DFT results

DFT-LDA gives polar orthorhombic (Pca21) Hf0.5Zr0.5O2 with Ga on 3.12% of the cation sites and Ta on 3.12% of the cation sites (stress-free, one quasi-random Hf15Zr15GaTaO64 cell, uniform polarization reversal with the polar and spacer layers swapping roles) (remark: not checked against measurements; another path to the same state is lower) an energy barrier to polarisation reversal, ΔEb of 121.8 meV per formula unit. r2SCAN+rVV10 predicts that polar orthorhombic (Pca21) Hf0.5Zr0.5O2 with Y on 6.25% of the cation sites and compensating vacancies on 1.56% of the O sites ((111) film, biaxial strain ε = 0%, one Hf15Zr15Y2O63 quasirandom cell, lowest-lying unconstrained +P to −P path found, 32 f.u.) (remark: not checked against measurements) has an energy barrier to polarisation reversal, ΔEb of 41.9 meV per formula unit. DFT-LDA predicts that Na/Sc co-substituted wurtzite ZnO with cation-site fractions of 4.17% Na and 4.17% Sc (fully relaxed, one Zn44Na2Sc2O48 SQS, lowest unconstrained polarization switching pathway found for 48 f.u.) (remark: not checked against measurements) has an energy barrier to polarisation reversal, ΔEb of 61.9 meV per formula unit. HSE06 on r2SCAN+rVV10 geometries gives layer-ordered wurtzite AlN with La on 8.33% of cation sites, all in every second (0001) cation layer (Al44La4N48 cell at zero stress, most favorable ferroelectric switching path found without constraints in 48 formula units) (remark: not checked against measurements) an energy barrier to polarisation reversal, ΔEb of 71.2 meV per formula unit. r2SCAN+rVV10 gives Sb-doped wurtzite AlN with Sb on 16.7% of cation sites (fully relaxed, one Al40Sb8N48 SQS, lowest unconstrained polarization switching pathway found for 48 f.u.) (remark: not checked against measurements; the saddle is unconfirmed) an energy barrier to polarisation reversal, ΔEb of 42.7 meV per formula unit. r2SCAN+rVV10 predicts that wurtzite AlN with In on 8.33% of the cation sites, with the dopants filling adjacent basal planes in turn (stress-free, Al44In4N48 cell, lowest unconstrained path found for polarization reversal in 48 formula units) (remark: not checked against measurements) has an energy barrier to polarisation reversal, ΔEb of 96.7 meV per formula unit. HSE06 on r2SCAN+rVV10 geometries gives polar orthorhombic Hf0.5Zr0.5O2 (space group 29) with a cation-site Ti fraction of 6.25% (film orientation (111), biaxial strain +3%, one Hf15Zr15Ti2O64 SQS, switching path: uniform, polar ↔ spacer layer swap) (remark: not checked against measurements; may be too low, as this method's own top may lie elsewhere; another path to the same state is lower) an energy barrier to polarisation reversal, ΔEb of 0.3 meV per formula unit. r²SCAN gives Ta,N-codoped polar orthorhombic HfO2 (Pca2₁) with Ta on 12.5% of cation sites and N on 6.25% of anion sites (fully relaxed, one Hf28Ta4O60N4 SQS, lowest unconstrained polarization switching pathway found for 32 f.u.) (remark: not checked against measurements) an energy barrier to polarisation reversal, ΔEb of 64.5 meV per formula unit.